compound & symmetry & method & result \\
\hline
Ce$_2$Co$_{12}$P$_7$ & P$\bar{6}$ & DFT-r2SCAN & largest atomic moment 1.33 μB; magnetisation 0.33 T; size of the spin polarisation at Fermi level 52 %; lead of parallel spins over the best other order 16 meV per magnetic atom \\
L12 Fe3Ga & Pm-3m & DFT-r2SCAN & density 8.17 g/cm³; energy above competing phases -27 meV/atom; cohesive energy 4.33 eV/atom; states at Fermi level 0.38 per eV per atom \\
LiAs & P2$_1$/c & DFT-r2SCAN & net magnetic moment 0.00 μB per atom \\
MnSiB & P2$_1$/m & DFT-r2SCAN & density 5.29 g/cm³; energy above competing phases 93 meV/atom; cohesive energy 4.92 eV/atom; states at Fermi level 0.10 per eV per atom \\